DFT results

hybrid DFT (HSE06) predicts that an In_Ge-S_Ge pair in Ge (at the measured lattice, charge 0, spin 1/2, about C3v symmetry, nucleus: Ge with 3 Ge at 2.45 Å and 1 S at 2.47 Å, with the most spin, mean of 3 alike) (remark: the cell is far too small for this state; sensitive to the k-mesh; the isotropic part lacks core polarization) has an isotropic ⁷³Ge hyperfine coupling a of -55.2 MHz and an axial ⁷³Ge hyperfine coupling b (A∥ = a + 2b) of -5.90 MHz.